Crystal; Symmetry; System; Method; Remark; Result
H/Si(111) (H-capped everywhere but the reacting site); -; band of the scissor of SiH2 bonded to two Si (one mode per cell) at the reacting site after the step Si2H6(g) → Si2H5* + H* (at two neighbouring top atoms (bare Si and bare Si)), simulation cell of 1.2 nm²; rev-vdW-DF2; the product may have lower forms; harmonic vibrational frequency 881 cm⁻¹
rhombohedral lanthanum aluminate; R-3c, No. 167; Vac_O–Vac_O, charge +2, atom: O with 2 Al at 1.83 to 1.93 Å and 4 La at 2.60 to 2.84 Å, 2.6 Å from the defect; PBEsol ΔSCF on r2SCAN geometries; such values missed their lab check; binding-energy shift of the O 1s photoemission peak from its position in the defect-free material 0.39 eV
amorphous Ga-Zn oxide (Ga:Zn = 2:1); -; "Ga atom (bonded to 4 O; 3.20 Å from the defect) at an O vacancy holding two H (charge 0; as two H on metals; the missing O was bonded to 2 Ga and 2 Zn; nearest metals Zn at 1.7 Å, Ga at 2.0 Å, Ga at 2.2 Å, Zn at 2.4 Å and Zn at 3.5 Å)"; LAK on r2SCAN geometries; "such values missed their lab check; a learned potential made the glass"; ⁷¹Ga NMR quadrupolar coupling parameter C_Q 16.3 MHz
a-InGaZnO (In:Ga:Zn = 3:2:1); -; H on metal at an O vacancy holding two H (charge 0); DFT (r2SCAN); "such values missed their lab check, which had only other elements; a learned potential made the glass; some sites include a lasting rearrangement of the glass"; "²H C_Q magnitude (mean of 16 sites) 0.072 MHz; lowest absolute value of C_Q(²H) across 16 sites 0.047 MHz; highest absolute value of C_Q(²H) across 16 sites 0.106 MHz; site-to-site variation in the absolute ²H quadrupole coupling constant C_Q (1σ, 16 sites) 0.015 MHz; mean absolute value of C_Q(H-2) over the 3 sites bonded to 1 Ga plus 1 Zn 0.081 MHz; mean absolute value of C_Q(H-2) over the 6 sites bonded to 1 In plus 1 Ga 0.066 MHz"
monoclinic hafnium oxide; -; Ca_Hf–W_Hf, charge -1, spin 1/2, about C1 symmetry, nucleus: Hf with 7 O at 2.03 to 2.33 Å, 3.4 Å from the atom with the most spin; hybrid DFT (HSE06); "hardly checked against measurements for such a metal; the isotropic part lacks core polarization"; "A_iso(¹⁷⁷Hf) 6.62 MHz; ¹⁷⁷Hf anisotropic hyperfine parameter b (A∥ = a + 2b) 0.77 MHz"
gaseous SiF3(OPh); -; name: trifluoro(phenoxy)silane; G0W0@ωB97X-D3(BJ)//ωB97X-D3(BJ); -; "ionization energy of occupied level 1, counted from the highest, degenerate levels grouped 9.2 eV; ionization energy of occupied level 2, counted from the highest, degenerate levels grouped 9.7 eV; ionization energy of occupied level 3, counted from the highest, degenerate levels grouped 12.5 eV; ionization energy of occupied level 4, counted from the highest, degenerate levels grouped 12.6 eV; ionization energy of occupied level 5, counted from the highest, degenerate levels grouped 13.2 eV; ionization energy of occupied level 6, counted from the highest, degenerate levels grouped 13.8 eV"
ZrO₂ in the monoclinic P21/c phase, anion-doped with Se on 6.25% of anion sites; -; unstrained Zr₃₂O₆₀Se₄ supercell; DFT-PBEsol; not checked against measurements; energy relative to the polar orthorhombic Pca2_1 phase -59.9 meV per formula unit
COOH* → CO₂* + H* on the Al-terminated D0₂₃ ZrAl₃(110) surface; -; -; RPBE//rev-vdW-DF2; not checked against measurements; ΔEr (each adsorbed species calculated separately) 0.13 eV
oxidation of Si(SiH₃)₃-SiH₃ (a cluster analogue of silicon) at its Si-Si linkage by H₂O₂ plus NH₃ in aqueous media; -; microsolvated by 3 additional waters, 1 M etchant with its components preassociated, oxidation via a stepwise route; ωB97M-V/SMD//B3LYP-D4; "this method missed its lab check; the vibrations don't confirm a saddle"; Gibbs free energy change at 25 °C from the separated reactants to transition state 1 (Si-O bond-forming step) 61.2 kJ mol⁻¹
wurtzite AlN; P63mc; B on Al's site next to S on N's site, charge 0, spin 1/2, about Cs symmetry, nucleus: Al with 4 N at 1.90 to 1.93 Å, 3.12 Å from the atom with the most spin, mean of 2 alike; DD-PBE0 on HSE06 geometries; "this charge is never the stable one; the sign means little, as η is near 1"; e²qQ/h of ²⁷Al -1.51 MHz
reaction Si₃H₈* + F* → SiH₃SiH₂SiH₂* + HF* on Mo/Si-terminated tetragonal MoSi₂(110); -; -; rev-vdW-DF2; "this method missed its lab check; an adsorbate has partly split"; activation barrier from reactants adsorbed at infinite separation 1.24 eV
octafluorocyclobutane adsorbed on fluorinated anatase TiO2(101), with 5.2 terminal F and 5.2 bridging F per nm²; -; not dissociated, surface concentration 0.86E14 cm-2; ωB97M-V//r2SCAN+rVV10; not checked against measurements; electronic adsorption energy ΔE_ads, exothermic negative -0.36 eV
tantalum (Ta); Im-3m, No. 229; Ga_Ta defect; optB86b-vdW on r2SCAN geometries; not checked against measurements; dissolution energy of Ga, referenced to bulk Ga -0.13 eV
alpha-alumina; R-3c, No. 167; C_Al–Hf_Al, charge +1, spin 1/2, about C3 symmetry, nucleus: Al with 6 O at 1.82 to 2.14 Å, 3.19 Å from the atom with the most spin, mean of 3 alike; hybrid DFT (HSE06); "this charge is never the stable one; the isotropic part lacks core polarization"; "²⁷Al isotropic hyperfine coupling constant 12.2 MHz; b(²⁷Al) = (A∥ − A_iso)/2 1.37 MHz"
one W atom adsorbed on two Ir monolayers grown pseudomorphically on Rh(111); -; -; DFT-PBEsol; "not checked against measurements; the added element's arrangement is assumed"; lowest hopping diffusion barrier 0.644 eV
PtSSe (Se-Pt-S from the bottom) on PtS₂ bilayer as its top layer slides from the AbC AcB into the AbC BaC stacking; -; bottom-up stacking notation, uppercase anions, strained into a commensurate 1×1 cell; rev-vdW-DF2; "not checked against measurements; sensitive to the choice of valence shells"; "E_bind in the AbC AcB configuration 21.40 meV/Å²; sliding barrier out of AbC AcB stacking 32.48 meV per unit cell; sliding barrier per unit area out of AbC AcB stacking 2.918 meV/Å²; sliding barrier out of AbC BaC stacking 18.21 meV per unit cell; maximum interlayer shear stress for sliding out of AbC AcB stacking 670 MPa"
2H-MoS2; P63/mmc; Cl on S's site next to Nb on Mo's site, 2H polytype, at the measured lattice, charge 0, atom: Nb with 5 S at 2.43 to 2.44 Å and 1 Cl at 2.50 Å, part of the defect; HSE06 ΔSCF on r2SCAN geometries; such values missed their lab check, which had only other elements; Nb 3d core-level binding energy shift relative to substitutional Nb on the Mo site in charge state -1 0.67 eV
ZrO₂ in the tetragonal P42/nmc structure with S substituted on 1.56% of the anion sites; -; unstrained Zr₃₂O₆₃S supercell; r2SCAN+rVV10; "not checked against measurements; the tetragonal cell is distorted, and is tetragonal only on average"; "Hill average of the bulk modulus, KH 170 GPa; Hill-averaged shear modulus 59 GPa"
hydroxyl-terminated wurtzite ZnO(0001) with bridging OH at a surface density of 5.6 nm⁻²; -; "Zn atom (in C2H5OZn; bonded to O, and to 2 O of the surface) of the adsorbed product of the step O-ZnEt* + N2O → O-Zn(OEt)* + N2 (earlier: ZnEt2 binds at O-H and loses Et as C2H6), θ = 0.92 nm⁻²"; PBEsol ΔSCF on r2SCAN+rVV10 geometries; "its lab check passed, but had no case like this; the slab has an unscreened polarization field; the slab's own field lowers the top's lines by roughly 0.2 eV against the substrate's; the product may have lower forms"; Zn 2p3/2 core-level shift with respect to the substrate line 0.63 eV
BN; F-43m; interstitial Ti, neutral; HSE06 (partly with r2SCAN force constants) + T-matrix; "not checked against measurements; from a small supercell, whose images affect the defect strongly"; lowest phonon scattering resonance frequency (sharp or broad) from phase-shift analysis 8.5 THz
atomic N adsorbed on α-quartz SiO2(0001) with 9.7 F per nm²; -; θ = 0.70 nm⁻²; HSE06-D3//r2SCAN+rVV10; "not checked against measurements; at best metastable, as a reacted form is lower in r2SCAN+rVV10"; "electronic adsorption energy ΔE_ads, exothermic negative -0.06 eV; binding energy relative to ½ N₂ (negative = more stable than ½ N₂) 4.84 eV"
oxidation by aqueous H₂O₂ plus HF of the Si-Si back bond of SiF₂-Si on an edge of an H-capped Si10 cluster ((100) model); -; microsolvated by 3 additional waters, 1 M etchant with its components preassociated, oxidation via a stepwise route; PBE0-D3(BJ)/SMD//B3LYP-D4; this method missed its lab check; "ΔGRC relative to isolated reactants (T = 25 °C) 36.0 kJ mol⁻¹; Gibbs free energy of the intermediate (adduct) relative to the separated reactants at 25 °C 44.2 kJ mol⁻¹; second transition-state free energy at 25 °C for silicon–oxygen bond formation with hydrogen transfer and cleavage of the Si–Si and O–O bonds, referenced to infinitely separated reactants 48.2 kJ mol⁻¹; ΔG of the product complex vs. separated reactants (25 °C) -484.3 kJ mol⁻¹"
a-InGaZnO (In:Ga:Zn = 1:4:1); -; "Ga atom (with a share of the trapped electrons; neighbours O at 1.90, 1.93 and 1.96 Å; nearest metal Ga at 2.42 Å; 1.24 Å from the defect) at an O vacancy (charge 0; the missing O was bonded to 3 Ga; nearest metals Ga at 1.2 Å, Ga at 1.7 Å, Ga at 3.0 Å, Zn at 3.1 Å and Ga at 3.5 Å)"; DFT (r2SCAN); a learned potential made the glass; increase in s-electron count within the atomic sphere relative to the same atom without the defect 0.14
Ta₄N₅; I4/m, No. 87; tantalum-site vanadium; PBEsol on r2SCAN geometries; not checked against measurements; defect formation energy of dissolved V, chemical potentials fixed by bulk V and bulk Ta 0.41 eV